{"formula": "Mg2NiO3", "sg": "Immm, No. 71", "case": "ion: O, by: vacancy, directions: 1", "xc": "a learned potential (on structures that it relaxed and DFT didn't)", "MLIP migration energy for vacancy-mediated O diffusion along the most favorable pathway [eV]": 2.28}
{"formula": "D03 Fe3Co (110) surface", "xc": "r2SCAN", "workfunction [eV]": 4.88}
{"formula": "LaAlN2", "sg": "I-42d", "xc": "HSE06", "theoretical bandgap [eV]": 3.25}
{"formula": "SrY4Si3O13", "sg": "P2_1/m, No. 11", "xc": "r2SCAN", "formation enthalpy [eV per atom]": -3.56}
{"formula": "Sr21B6N20", "sg": "P1, No. 1", "xc": "r2SCAN", "volume [Å³/atom]": 18.3}
{"formula": "NaSrPaZrO6", "sg": "R3, No. 146", "xc": "r2SCAN", "separation between the self-trapped electron level and the bottom of the conduction band [eV]": 1.98, "electron self-trapping energy [eV]": 1.00, "self-trapping energy of a metal- or metalloid-centered electron polaron [eV]": 1.00}
{"formula": "Cs2Pt2In", "sg": "P-3m1", "case": "(0001) surface", "xc": "r2SCAN+rVV10", "surface energy per unit area [J/m²]": 0.10}
{"formula": "Sr23BeZr4O32", "sg": "Cm", "case": "(001) surface", "xc": "r2SCAN", "remark": "may be polar", "surface energy per unit area [J/m²]": 0.64}
{"formula": "Y2CuO4", "sg": "Cmce, No. 64", "xc": "r2SCAN+U+rVV10", "volume [Å³/atom]": 12.4}
{"formula": "Sc2InSe (10-10) surface", "sg": "P6_3/mmc, No. 194", "xc": "the study of adsorption in HSE06 (starting from r2SCAN's structures)", "energy of oxygen adsorption with the Heyd–Scuseria–Ernzerhof (HSE06) functional [eV]": -1.88}
{"formula": "MgFe5V6O24", "sg": "P-1, No. 2", "xc": "r2SCAN+U", "volume [Å³/atom]": 11.9}
{"formula": "Sc2Hf3Ir3Cu2Sn2Sb3", "sg": "Imm2, No. 44", "xc": "r2SCAN", "bulk elastic modulus [GPa]": 132}